At the DFT-r2SCAN level, C at the O position (CO) in m-hafnium oxide (threefold-coordinated O site, -2 charge state) shows a shortest C–Hf interatomic distance of 2.01 Å, a radial force constant of the shortest C–Hf pair of 16.2 eV/Å², a C–Hf distance to the 2nd nearest Hf atom of 2.02 Å, a radial C–Hf force constant kr (2nd closest neighbouring Hf atom) of 14.2 eV/Å², a separation between carbon and its 3rd closest neighbouring hafnium atom of 2.07 Å and a k_stretch(C–Hf) for the 3rd nearest Hf of 10.1 eV/Å².